Computed values

hybrid DFT (HSE06) run on Cr2TeO6 (space group P4_2/mnm) finished: calculated minimum direct band gap = 3.49 eV, calculated Eg^SOC = 3.50 eV
r2SCAN shifted to the HSE06 gap run on Sc2Se2S (space group C2/m) finished: RI (long-wavelength limit) = 2.77, high-frequency dielectric constant ε∞ = 7.66, n(589 nm) = 3.16, double refraction at long wavelengths = 0.062, refractive-index anisotropy at 589 nm = 0.129, direct absorption onset at α = 1 μm⁻¹ = 2.49 eV
DFT (r2SCAN) run on AgRb4Cs3F8 (space group C2/m) finished: mean Bader atomic volume of cesium = 34.1 Å3, mean Bader atomic volume of rubidium = 26.5 Å3, mean Bader atomic volume of silver = 24.4 Å3, mean Bader atomic volume of fluorine = 17.6 Å3
DFT (r2SCAN) run on Co5Ir (space group C2/m) finished: site-resolved magnetic moment (Ir) = 0.80 Bohr magnetons
r2SCAN+U run on NaFeGe2O6 (space group C2/c) finished: electron DOS mass mde = 22 m₀, effective density of states in the conduction band at 300 K = 2.5e+21 cm⁻³, energy of the next same-spin conduction band above the lowest conduction band = 0.00 eV, hole mass = 6.4 m₀, density of states effective mass of holes = 9.9 m₀, effective valence band density of states (300 K) = 7.8e+20 cm⁻³
r2SCAN+rVV10 run on CsI2 (space group C2/m) finished: effective mass of holes in the [10−1] direction = 0.13 m₀
DFT (r2SCAN) run on SrTiRh (space group P4/nmm) finished: imaginary part of the interband dielectric function at 3 eV = 9.1, imaginary part of the interband dielectric function at 5 eV = 8.3
r2SCAN+U shifted to the HSE06 gap run on SnCoLi4O6 (space group C2) finished: RI (long-wavelength limit) = 2.14, high-frequency dielectric constant ε∞ = 4.57, n(589 nm) = 2.26, double refraction at long wavelengths = 0.109, refractive-index anisotropy at 589 nm = 0.135, Abbe coefficient = 11